Simulation summary

1. CsVI3 (space group P63/mmc, no. 194), neutral I vacancy defect (Va(I)), supercell size: 30 atoms: r2SCAN meta-GGA (remark: not the ground state) net spin moment of the cell 19 μB, largest spin moment on one atom 3.011 μB